First-principles data

r2SCAN+rVV10 gives U2AgBa3S9 (space group P3m1) a crystal binding energy relative to isolated atoms of 5.04 eV atom⁻¹ and a volumetric mass density of 5.33 g/cc.